Simulation summary

formula	symmetry	theory	volume per atom [Å³/atom]
Au4 Ba1 Ge12	Im-3, #204	r²SCAN	20.4
Pd4 Sn4 Sr1	I4/m, #87	r²SCAN	23.7
Ag1 Ge1 La4 O1	Cmcm, #63	r²SCAN	27.4
Ni9 V1 Zn2	P4/mmm, #123	r²SCAN	10.9
ordered BaHf0.5Ti0.5S3	Fm-3m, #225	r²SCAN	23.6
Mg9 Si5	P63/m, #176	r²SCAN	19.4
YZrZn4	F-43m	r²SCAN	17.8
Cu3 Ge1 Se4	I-42m, #121	r²SCAN	21.1